Calculated properties

When Ga substituting for In (site 2 of 3) in In3Al2PSb4 in Cm (1 in 9) is calculated with HSE (remark: doubtful: it includes the strain energy of another functional's geometry), the energy of substitution is -0.09 eV.